First-principles data

step N2H4* + O* → NH2NH* + OH* on Ru(0001) with a preadsorbed O coverage of 9.8 nm⁻², 1.02 nm² surface supercell by RPBE//rev-vdW-DF2 (remark: the layer rearranges into a higher form than its reference, and a lower one may exist) → activation energy Ea (reference: reactants adsorbed separately) 0.93 eV, activation barrier for the back reaction starting from separately adsorbed products 1.00 eV, change in apparent activation energy relative to the clean surface, both measured from the gas phase 1.14 eV
the reaction Mo(CH2CHCH2)Cp(CO)2* + O* → Mo(CH2CHCH2)(CO)2* + cyclo[CH(O)CHCHCHCH]* on Mo(110) by rev-vdW-DF2 (remark: this method missed its lab check; the saddle is only one stage's, and another may be higher; DFT didn't follow the whole path) → activation energy Ea (reference: reactants adsorbed separately) 3.47 eV